Formula & Space group & Case & Method & Remark & Result \\
\hline
cubic BN & F$\bar{4}$3m, #216 & V$_\text{N}$, net spin 0 μB at charge +1 and 1 μB at charge 0 & HSE06 & - & transition level above valence band (+1/0) 4.66 eV; transition level below conduction band (+1/0) 1.13 eV \\
β-Ga$_{2}$O$_{3}$ & C2/m, #12 & Te$_\text{O}$, charge +2, on the O site with 3 Ga at 1.84 to 1.94 Å, atom: O with 2 Ga at 1.93 to 2.08 Å and 1 Te at 2.04 Å, 2.0 Å from the defect & HSE06 ΔSCF on r²SCAN geometries & such values missed their lab check & core-level O 1s binding-energy shift (relative to the same site in the perfect crystal) 1.62 eV; core-level O 1s binding-energy shift (relative to the mean over O's sites in the perfect crystal) 1.39 eV \\
ordered Hf$_{0.5}$Zr$_{0.5}$O$_{2}$ & Pc, #7 & F$_\text{O}$-Y$_\text{Hf}$ complex, polar orthorhombic phase, Hf and Zr in alternate (001) planes, charge +1, spin 1/2, on the O site with 2 Hf and 1 Zr at a mean 2.11 Å, about C1 symmetry, nucleus: F with 1 Y at 2.20 Å, 1 Zr at 2.21 Å, 1 Hf at 2.23 Å and 1 O at 2.41 Å, part of the defect, 3.17 Å from the atom with the most spin & PBEsol on HSE06 geometries & a lower, rearranged state exists & net spin on the atom (in its Voronoi cell) 0.000 electrons \\
cubic diamond (C) & - & B$_\text{C}$-Sn$_\text{C}$ complex, charge +1, C3v symmetry & RPBE at r²SCAN's lattice & - & mean distance from B to 3 C neighbours (for the defect's B) 1.530 Å \\
V_O–S complex near the a-HfO$_{2}$/a-In$_{2}$O$_{3}$ interface & - & 6.5 Å into the amorphous In2O3 from interface 1 & TASK & one site in one model; one charge is only metastable; the glass itself may hold the carrier; includes a wider rearrangement of the stack; the same calculation in HSE06 missed its lab check & transition level above valence band of amorphous In2O3 (+3/+2) -0.03 eV \\
triclinic ordered GeSe$_{0.75}$S$_{0.25}$ & P$\bar{1}$, #2 & W$_\text{Ge}$, an ordered alloy, on the 2i site with 1 S + 2 Se neighbours at a mean 2.53 Å & DD-RSH-CAM & - & zero phonon line (hole capture at charge 0) 0.74 eV; relaxation energy (hole capture at charge 0) 0.28 eV; mean phonon energy (hole capture at charge 0) 24 meV; lower bound on the Huang Rhys factor (hole capture at charge 0) 11.7; classical barrier to nonradiative capture (hole capture at charge 0) 0.19 eV; emission peak if radiative (hole capture at charge 0) 0.46 eV \\
diamond cubic Si & - & Sb$_\text{Si}$-Zn$_\text{Si}$ complex, in its lowest form at each charge & DD-r²SCAN & - & relaxation volume (charge 0) 13.1 Å³; slope of the formation energy with tensile biaxial strain in the (001) plane (charge 0, minimum over orientations) -125 meV/%; slope of the formation energy with tensile biaxial strain in the (001) plane (charge 0, maximum over orientations) -91 meV/%; slope of the formation energy with tensile strain under uniaxial stress along [110] (charge 0, minimum over orientations) -81 meV/%; slope of the formation energy with tensile strain under uniaxial stress along [110] (charge 0, maximum over orientations) -18 meV/% \\
reaction ScCp2Cl* → Sc(cyclo[CCHCHCHCH])CpCl* + H* on Al/Sc-terminated Al3Sc(111) precovered with 10.3 Sc per nm² & - & 2.03 nm² cell & harmonic transition-state theory on r²SCAN+rVV10//rev-vdW-DF2 & the same calculation in rev-vdW-DF2 missed its lab check on clean surfaces' barriers; the surface itself rearranges; may be too fast, as any rise to the separated fragments isn't counted & log10 of the reaction probability per collision from the gas (300 °C) 0.0 \\
amorphous mixed oxide of indium, gallium and zinc in the atomic proportions 2:1:3 & - & In atom (with a share of the trapped electrons; neighbours O at 2.09, 2.13, 2.30 and 2.39 Å; nearest metal Zn at 2.49 Å; 4.04 Å from the defect) at interstitial H (charge -1; as a hydroxyl; nearest metals In at 2.3 Å, In at 2.5 Å, Zn at 2.5 Å, Zn at 2.6 Å and Zn at 2.7 Å) & r2SCAN & a learned potential made the glass; metals trap two of the electrons, and in HSE06 such forms are almost never as stable as charge +1 & gain of s electrons in the atom's sphere (relative to the same atom without the defect) 0.14 \\
CH3OH adsorbed on Al-terminated NiAl(100) & - & - & rev-vdW-DF2 & this method missed its lab check & adsorption energy (negative if bound) -1.03 eV; formation energy (against CH4(g), H2O(g) and H2(g)) 0.14 eV \\
polar Pca2₁ ZrO$_{2}$ with cation-site fractions of 6.25% Sc and 3.12% W & - & stress-free, one quasi-random Zr29Sc2WO64 cell, single domain, axis 1 the long one and 3 along the polarization as counted from fluorite & r²SCAN+rVV10 & not checked against measurements & piezoelectric constant e33 -1.77 C/m²; piezoelectric constant e31 -2.04 C/m²; piezoelectric constant e32 -2.00 C/m²; piezoelectric constant e15 -0.31 C/m²; piezoelectric constant e24 0.71 C/m² \\
a-InGaZnO$_{4}$ & - & O atom (neighbours Ga at 1.84 Å (which has 4 O), Zn at 2.02 Å (4 O), In at 2.11 Å (5 O); 3.22 Å from the defect) at an O vacancy (charge +2; the missing O was bonded to 4 Zn; nearest metals Zn at 2.3 Å, Zn at 2.4 Å, Zn at 2.4 Å, Zn at 3.3 Å and Zn at 3.4 Å) & LAK on r²SCAN geometries & such values missed their lab check; a learned potential made the glass & quadrupole coupling C_Q of ¹⁷O 3.85 MHz; field-gradient asymmetry η 0.50 \\